Computed values

Crystal, System, Theory, Remark, Result
clean TiN(100), "Ti atom (in Cl3Ti; bonded to 3 Cl, and to N and Ti of the surface) of the adsorbed product of the step TiCl4 → TiCl3* + Cl*, coverage 0.86 per nm²", r2SCAN ΔSCF on r2SCAN+rVV10 geometries, not checked against measurements; not fully relaxed in its magnetic state; the product may have lower forms; may include a change of magnetic state; less sure for a transition metal in a compound, "core-level Ti 2p3/2 binding-energy shift (relative to Ti bonded to 4 Cl in gaseous TiCl4, after adding the adsorbate-free surface's work function) -8.55 eV; final-state (screening) part of the Ti 2p3/2 shift (relative to Ti bonded to 4 Cl in gaseous TiCl4, after adding the adsorbate-free surface's work function) -4.74 eV"
"hydroxylated anatase TiO2(001), with 4.7 terminal OH per nm²", "Ti atom (in C9H24N3Ti; bonded to 3 N, and to O of the surface) of the adsorbed product of the step O-H* + Ti(NEtMe)4 → O-Ti(NEtMe)3* + HNEtMe, coverage 0.78 per nm²", HSE06 ΔSCF on r2SCAN+rVV10 geometries, not checked against measurements; the real surface's full reconstruction is left out; the product may have lower forms; less sure for a transition metal in a compound, core-level Ti 2p3/2 binding-energy shift (relative to Ti bonded to 4 N in gaseous Ti(NEtMe)4) 0.41 eV